Simulation summary

NiAs-type aluminum monophosphide [P6₃/mmc, no. 194]; LDA; ΔE_f: -0.43 eV atom⁻¹ [experiment: AlP (F-43m): formation enthalpy = -39.8 kcal/mol, or -0.863 eV/atom (298 K)]
Hf2Ru2SiGe [P-6m2], 2 + 2 superlattice; MS-B86bl; ΔE_f: -0.65 eV atom⁻¹
Ni₅CuIn₂ [R-3m, no. 166]; r2SCAN-L (remark: doubtful: it includes the strain energy of another functional's geometry); ΔE_f: -0.03 eV atom⁻¹
zeta-Ta₄C₃ [R-3m, no. 166]; r2SCAN; ΔE_f: -0.76 eV atom⁻¹
LiCoIrSi [P3m1, no. 156], superlattice, 3/3 stacking; r2SCAN; ΔE_f: -0.50 eV atom⁻¹
Cu₃In [Pmmn, no. 59]; r2SCAN; ΔE_f: -0.01 eV atom⁻¹
Pt₂Pd₂Ni₂AlGa [Pmmm, no. 47], superlattice, 2/2 stacking; r2SCAN (remark: doubtful); ΔE_f: -0.53 eV atom⁻¹
Fe₄Ti₂SiGe [P4/mmm, no. 123], superlattice, 3/3 stacking; SCAN+rVV10 (remark: doubtful: it includes the strain energy of another functional's geometry); ΔE_f: -0.59 eV atom⁻¹
TaPt₂ [Cmcm, no. 63]; RPA@r2SCAN; ΔE_f: -0.79 eV atom⁻¹
CaPt₂BiSb [P2₁/m, no. 11]; LDA (remark: doubtful: it includes the strain energy of another functional's geometry); ΔE_f: -0.55 eV atom⁻¹
NaSrSb [F-43m]; HSE06; ΔE_f: -0.90 eV atom⁻¹
BaPt₂BiSb [P2₁/m, no. 11]; PBEsol; ΔE_f: -0.74 eV atom⁻¹
NiPtCu6 [I4mm], 1 + 1 superlattice; r2SCAN; ΔE_f: -0.06 eV atom⁻¹
NbMo2Ru3 [P-6m2]; RPA@PBEsol (remark: doubtful: it includes the strain energy of another functional's geometry); ΔE_f: 0.08 eV atom⁻¹
L12 TiRh₃; OFR2 (remark: doubtful: it includes the strain energy of another functional's geometry); ΔE_f: -0.64 eV atom⁻¹
CsLuTe₂ [R-3m, no. 166]; PET-OMat-S+D3(BJ) (machine-learned potential); ΔE_f: -1.34 eV atom⁻¹